{"compound": "GdGaO3", "space_group": "R3c", "method": "HSE06 hybrid DFT", "average electron effective mass [m_e]": 0.44}
{"compound": "AgCuIn₂S₂Te₂", "space_group": "C2", "method": "HSE06 hybrid DFT", "average electron effective mass [m_e]": 0.11}
{"compound": "BaZrPb2O6", "space_group": "P4mm", "method": "DFT (PBEsol)", "average electron effective mass [m_e]": 0.22}
{"compound": "MgCdZn₂Te₂Se₂", "space_group": "C2", "method": "r²SCAN+D3(BJ)", "average electron effective mass [m_e]": 0.14}
{"compound": "CaMoSe₄", "space_group": "I4₁/a", "method": "r2SCAN meta-GGA", "remark": "doubtful: the gap is so narrow that the bands may be inverted", "average electron effective mass [m_e]": 0.76}
{"compound": "Y₂AlInO₆", "space_group": "P2₁/c", "method": "r2SCAN meta-GGA", "average electron effective mass [m_e]": 0.46}
{"compound": "Y₂BiSbO₈", "space_group": "Cmmm", "method": "mBJ", "average electron effective mass [m_e]": 0.43}
{"compound": "K₂LiOCl", "space_group": "P4/mmm", "method": "r2SCAN meta-GGA", "average electron effective mass [m_e]": 0.47}
{"compound": "CsBeP", "space_group": "P6₃/mmc", "method": "DFT (PBEsol)", "remark": "doubtful: the gap is so narrow that the bands may be inverted", "average electron effective mass [m_e]": 0.28}
{"compound": "HfGeO₄", "space_group": "I4̄m2", "method": "r2SCAN meta-GGA", "average electron effective mass [m_e]": 0.51}
{"compound": "TeSe₃O₈", "space_group": "Ama2", "method": "rVV10", "average electron effective mass [m_e]": 0.67}
{"compound": "LaYTl₂Te₄", "space_group": "P2/m", "method": "DFT-LDA", "average electron effective mass [m_e]": 0.63}
{"compound": "ZnMoN₂", "space_group": "P6₃/mmc", "method": "LAK", "average electron effective mass [m_e]": 0.53}
{"compound": "Cu₂InGaW₄O₁₆", "space_group": "C2", "method": "DFT (PBEsol)", "remark": "doubtful", "average electron effective mass [m_e]": 1.81}
{"compound": "YHfNO₂", "space_group": "I2₁2₁2₁", "method": "mBEEF", "average electron effective mass [m_e]": 0.59}
{"compound": "Ag₃LiS₂", "space_group": "R3̄m", "method": "DFT-LDA", "average electron effective mass [m_e]": 0.38}
{"compound": "KNaCa₂Cl₂Br₄", "space_group": "Amm2", "method": "HSE06 hybrid DFT", "average electron effective mass [m_e]": 0.37}
{"compound": "Li₃Sr₃P₂Sb", "space_group": "P6̄2m", "method": "r2SCAN meta-GGA", "average electron effective mass [m_e]": 0.35}
{"compound": "ScGaAl2N4", "space_group": "P-42m", "method": "r2SCAN meta-GGA", "average electron effective mass [m_e]": 0.31}
{"compound": "Li₄OCl₂", "space_group": "I4/mmm", "method": "r²SCAN+D3(BJ)-ATM", "average electron effective mass [m_e]": 0.55}
{"compound": "AgZnSbO₄", "space_group": "I4̄", "method": "DFT (PBEsol)", "remark": "doubtful: the gap is so narrow that the bands may be inverted", "average electron effective mass [m_e]": 0.24}
{"compound": "Ag₂InAlO₄", "space_group": "P3̄m1", "method": "DFT (PBEsol)", "average electron effective mass [m_e]": 0.37}
{"compound": "BAl₃P₃As", "space_group": "Pmm2", "method": "DFT (PBEsol)", "average electron effective mass [m_e]": 0.39}
{"compound": "Zr₂N₂O", "space_group": "I4/mmm", "method": "WC", "remark": "doubtful", "average electron effective mass [m_e]": 0.32}